According to HSE06, an O vacancy near the interface of orthorhombic Hf0.5Zr0.5O2(100) on amorphous SiO2 (1.8 Å into orthorhombic Hf0.5Zr0.5O2 from interface 2, site bonded to 1 Hf + 2 Zr) (remark: one site in one model) has a net magnetic moment (spin only) in charge state 0 of 0.00 Bohr magnetons and a shortest Zr···Zr separation across the vacancy, charge state 0 of 3.26 Å.
According to HSE06, near-interfacial V_O defect with one S atom added, a-Al2O3 on a-In3GaZn2O8 (d_int = 0.4 Å (in a-In3GaZn2O8, from interface #1)) (remark: one site in one model) has a net magnetic moment (spin only) in charge state +1 of 1 Bohr magnetons, a nearest-neighbor distance of the S atom, to Ga, charge state +1 of 2.314 Å, a partial charge of the sulfur atom from intrinsic atomic orbitals, charge state +1 of -0.36 e and a largest Hirshfeld atomic magnetic moment, on S, in charge state +1 of 0.48 Bohr magnetons.